Computed values

HfVSnS$_6$ [Cm], nanosheet, 2-layer slab; rVV10; net spin moment 0.11 Bohr magnetons per atom